Simulation summary

Sr3BaSb4O14 (Amm2, no. 38) | HSE06 | theoretical E_gap: 0.28 eV
InTi4N (P2_1/m, no. 11), cadmium at the indium position, 1 in 4 | r2SCAN | cell length a: 4.386 Å | b-axis length: 5.846 Å | lattice parameter c: 7.415 Å | average distance from the dopant site to its 13 nearest neighbors: 3.006 Å | ΔV_atom/V_atom: -0.247 %
Pd3Pt3Mo (P6_3/m, no. 176) | EAM (force field) | lowest zone-center optical phonon frequency (negative if imaginary): 67.29 1/cm
Al4AgYGe2 (R-3m, no. 166) | HISS | near-Fermi-level density of states (DOS, window half-width ≈ 0.2 eV): 0.152 states/eV per atom